Calculated properties

| formula | symmetry | case | method | 50% thermal conductivity accumulation frequency [cm^-1] | 90% thermal conductivity accumulation frequency [cm^-1] |
|---|---|---|---|---|---|
| KLaO$_2$ | R$\bar{3}$m | T/K = 300 | r2SCAN | 67 | 158 |
| MgCo3MnO8 | C2 | at 300 K | r2SCAN+U | 116 | 315 |
| Ba3ZnRu2O9 | P-3m1 | at 600 K | r2SCAN | 69 | 249 |
| MnS$_2$ | P$\bar{3}$m1 | T/K = 600 | r2SCAN+rVV10 | 104 | 173 |